Computed values

| Formula | Symmetry | System | Method | Remark | Result |
|---|---|---|---|---|---|
| free-standing (010) slab of polar orthorhombic (Pca21) HfO2 with 6 cation layers | - | polar axis: c, adsorbed H2O: 3 per face, cell area: 26 Å² | HSE06 on r2SCAN+rVV10 geometries | this method missed its lab check; some molecules are loosely bound and turn easily; sensitive to the arrangement of H; the k-mesh can miss a band edge | ionisation energy from the bulk band edge (face with the higher vacuum level) 7.27 eV; bulk-referenced ionization potential on the side with the lower vacuum level 7.22 eV |
| gas-phase dissociation Hnacnac → CH3NC(CH3)CHC(CH3)NH + CH3 | - | parent molecule: N,N'-dimethyl-2,4-pentanediimine (enamine) | B2GP-PLYP-D3(BJ)//ωB97X-D3(BJ) | not checked against measurements; spin-contaminated | D_0 3.19 eV |
| gaseous CrS3 | - | name: chromium trisulfide | ωB97M-V//ωB97X-D3(BJ) | spin-contaminated | Cr 3d character of the excess-electron orbital in the relaxed anion 88 %; Cr 4s character of the excess-electron orbital in the relaxed anion 6 %; rms radius of the anion orbital holding the extra electron after geometry relaxation 1.0 angstrom |
| gas-phase dissociative ionization e⁻ + MoEtCl3 → MoCl3⁺ + C2H5 + 2 e⁻ | - | - | ωB97M-V//ωB97X-D3(BJ) | not checked against measurements | thermochemical onset at 0 K 11.23 eV |
| [Si(C6H4O2)(OH)3]- (solvent: water) | - | trigonal bipyramidal, singlet, ligand bound by 2 phenolic O; ligand, in any protonation state: catecholate | B3LYP-D4/C-PCM with no outer waters | - | O–H bond length for the most positively charged H 0.968 angstrom; ZPE 346.0 kJ/mol; ligancy of Si 5 |
| zinc-blende SiGe | F-43m | B on Si's site next to a vacancy of Si, an ordered alloy, charge -1, spin 1, about Cs symmetry, nucleus: Si with 4 Ge at 2.40 to 2.41 Å, 9.67 Å from the atom with the most spin, mean of 2 alike | r2SCAN on HSE06 geometries | - | spin-up minus spin-down electron count in the atom's Voronoi cell 0.019 electrons |
| anatase TiO2 | - | (100) film at +2% biaxial strain, space group Imma | G0W0@PBEsol on r2SCAN+rVV10 geometries | not checked against measurements | calculated band gap 3.94 eV |
| Ga⁻ formation from gaseous Ga(SiH3) by electron attachment with loss of neutral SiH3 | - | - | B2GP-PLYP-D3(BJ)//ωB97X-D3(BJ) | not checked against measurements; an atom's spin-orbit lowering may be too small | thermochemical onset at 0 K 2.09 eV |
| β-Si3N4(0001) with 6.0 OH/nm² and 6.0 NH/nm² | - | reaction OH* + BuSH → SBu* + H2O (BuSH = butanethiol), in-plane cell area 1.50 nm² | r2SCAN+rVV10 | the slab has a lower form | bond distance of the new Si-S bond in the final state 2.14 angstrom |
| amorphous ternary oxide containing indium and zinc in a mole ratio of 1 to 5 | - | Zn atom (bonded to 5 O; 3.66 Å from the defect) at an O vacancy holding one H (charge -1; as H on metal; the missing O was bonded to 4 Zn; nearest metals Zn at 1.8 Å, Zn at 1.9 Å, Zn at 2.4 Å, Zn at 2.6 Å and Zn at 3.2 Å) | r2SCAN meta-GGA | not checked against measurements; a learned potential made the glass; it may ionize in a larger cell; metals trap two of the electrons, and in HSE06 such forms are almost never as stable as charge +1; without the cell's charged background, about 0.2 eV higher per unit of positive charge; with the core hole its sign may differ | initial-state Zn 1s core-level binding energy shift relative to the Zn average in the defect-free film -0.33 eV; initial-state Zn 1s core-level binding energy shift relative to the same atom in the defect-free structure -0.14 eV |
| monoclinic (P21/c) ZrO2 with Al on 6.25% of the cation sites, Ga on 6.25% of the cation sites and compensating vacancies on 3.12% of the O sites | - | stress-free, one quasi-random Zr28Al2Ga2O62 cell | r2SCAN+rVV10 | - | mean net Bader charge of Al 2.59 e; mean net Bader charge of Zr 2.67 e; mean net Bader charge of Ga 2.00 e; mean net Bader charge of O -1.36 e |
| α-Al2O3 | - | In at the Al position, charge state -2, off-center In, phonon-carrier scattering neglected, directionally averaged | HSE06 (partly with r2SCAN force constants) + T-matrix and Boltzmann transport | the same calculation in r2SCAN missed its lab check on dopants that give free carriers; the defect's scattering is probably a little low; may not be converged in the phonon mesh | threshold defect concentration (10% decrease in lattice thermal conductivity κ_lat, 300 K) 1.4e+19 cm⁻³; threshold defect concentration (50% decrease in lattice thermal conductivity κ_lat, 300 K) 2.3e+20 cm⁻³ |